Calculated properties

lanthanum gold antimonide (LaAu4Sb) [F-43m, cubic] by mBEEF → E_f -0.55 eV/atom
Ga4SSe3Te2 [R3m, rhombohedral] by HSE06+D3(BJ) → E_f -0.46 eV/atom
yttrium nickel germanide (YNiGe2) [Amm2, orthorhombic] by PBEsol → E_f -0.41 eV/atom
Al3NAs2 [I-4m2, tetragonal] by PBEsol → E_f -0.50 eV/atom